compound, case, theory, remark, isolated-step energy per unit length (extrapolated from terrace widths of 5.5 to 15.4 Å) [meV/Å]
nickel disilicide, "type A step (close-packed edge, {100}-type riser) between (111) terraces, structure fluorite, unreconstructed, step height 1 layer", r2SCAN+rVV10 on rescaled PBEsol geometries, this method missed its lab check, 200.7